Simulation summary

Experiment gives ZnF2 (P42/mnm) a band gap of 7.0 eV. Within HSE06@PBE, rutile zinc fluoride is found to have a computed lowest direct bandgap of 5.998 eV.